Calculated properties

[r2SCAN] amorphous InGaZnO4, O atom (bonded to 2 Ga and 1 Zn; 3.09 Å from the defect) at an O vacancy (charge +2; the missing O was bonded to 2 Ga and 1 Zn; nearest metals Zn at 1.6 Å, Ga at 2.3 Å, Ga at 2.3 Å, Ga at 2.6 Å and Ga at 3.2 Å) (remark: such values missed their lab check; a learned potential made the glass; the sign means little, as η is near 1): ¹⁷O quadrupole coupling constant (C_Q) = -4.05 MHz, quadrupolar asymmetry parameter ηQ = 0.90
[rev-vdW-DF2] cyclo[CH2CH2CH2CH2CH2]* → cyclo[CH2CH2CH2CH2CH]* + H* on Rh(211): carbon-hydrogen distance in the activated complex (bond being broken) = 1.43 Å, transition-state imaginary-mode wavenumber with immobile slab atoms, sign dropped = 634 1/cm, net adsorbate charge at the transition state from Bader analysis = 0.11 e, zero-point energy correction to the forward activation energy = -0.14 eV
[CCSD(T)//ωB97X-D3(BJ)] SSCl + Cl⁻ channel of DEA to gaseous S2Cl2, parent molecule: disulfur dichloride (remark: not checked against measurements): thermochemical threshold Eth(0 K) = -1.43 eV
[r2SCAN+rVV10] NH3 adsorbed on α-quartz SiO2(0001) with 9.7 F per nm², coverage 0.70 per nm², intact: shortest bond from adsorbate N to surface Si = 2.04 Å, min. d(H···F), H-bond with the adsorbed molecule's N-H as the donor = 2.10 Å, largest change in N-H bond length on adsorption = 0.005 Å
[r2SCAN + Boltzmann transport with a constant mean free path] HfGa2-type TiAl2, relaxed using the r2SCAN functional (remark: not checked against measurements): transverse orbital magnetoresistance Δρ/ρ at Bλ = 100 T nm (averaged over three axes) = 2.1 %, transverse orbital magnetoresistance Δρ/ρ at Bλ = 1000 T nm (averaged over three axes) = 53 %, three-axis-averaged longitudinal orbital magnetoresistance at Bλ = 100 T·nm = 1.0 %, three-axis-averaged longitudinal orbital magnetoresistance at Bλ = 1000 T·nm = 26 %
[transition-state theory on optB88-vdW//r2SCAN+rVV10] hydroxylated m-ZrO2(-111) surface (4.5 bridging OH/nm²), reaction C4H10O3P* + H2 → BuPO3H2 + H* at a full inhibitor layer of butylphosphonic acid (bound by BuPO3H2 + OH* → PC4H10O3* + H2O; 4.5 per nm²), 1.33 nm² slab cell, gas phase at 10 Pa (remark: r2SCAN+rVV10 missed its lab check on layers' densities and losses; an unconfirmed saddle; the reference surface relaxed to a lower form; the saddle may be that of another motion; with estimated vibrations): Arrhenius activation energy Ea with the adsorbed state as initial state, T = 250 °C = 2.77 eV, log10 of the forward rate constant from the adsorbed state (s⁻¹) at 250 °C = -16.0, log10 of the reactive sticking probability at 250 °C = -29.2
[transition-state theory on rev-vdW-DF2//r2SCAN+rVV10 (no better than guessing on published processes)] adsorbate-free W(110) against non-crystalline Si3N4 with 4.3 NH2 and 4.3 NH per square nanometre, initial uptake of bis(cyclopentadienyl)dimethylhafnium after the inhibitor trimethoxy(propyl)silane (100 Pa; a layer with a one-molecule gap in each cell wherever it stays), at 10 Pa precursor (remark: this method missed its lab check on sticking probabilities; first steps on ideal surfaces, not a film's selectivity; one patch of a glass that a learned potential made; the limits are for a further step that takes 1 s or no time; the slab has a lower form; this approach missed its lab check on selectivity): lower limit of log10 of the uptake-rate ratio W(110)/Si3N4 at 150 °C = 0.0, log10(uptake rate on W(110) / uptake rate on Si3N4) at 150 °C, upper limit = 9.5
[HSE06 on r2SCAN geometries] amorphous In-Ga-Zn oxide (In:Ga:Zn = 1:3:2), O atom (bonded to 2 Ga and 1 Zn; 2.67 Å from the defect) at an O vacancy holding one H (charge -1; as H on metal; the missing O was bonded to 2 In and 1 Ga; nearest metals In at 1.4 Å, In at 1.8 Å, Ga at 2.3 Å, Zn at 3.4 Å and Zn at 3.4 Å) (remark: such values missed their lab check; a learned potential made the glass; metals trap two of the electrons, and in HSE06 such forms are almost never as stable as charge +1): ¹⁷O quadrupole coupling constant (C_Q) = 5.44 MHz